Computed values

| formula | symmetry | system | functional | CBM depth below vacuum [eV] |
|---|---|---|---|---|
| ordered Hf0.5Ti0.5O2 | C2/m | (100) facet, 18.3 Å slab | r2SCAN+D3(BJ)-ATM | 3.4 |